Computed values

| Compound | Case | Functional | Remark | Transition level below conduction band (+1/-1) [eV] |
|---|---|---|---|---|
| substitutional N at the O site in amorphous InGaZnO$_{4}$ | parent site O, CN = 3: Ga (1.86 Å), Zn (1.97 Å), In (2.21 Å) | DFT-r2SCAN | a learned potential made the glass; not checked against measurements, and a related check on crystals missed; the RPA puts such levels lower in energy; one site in one model | 0.54 |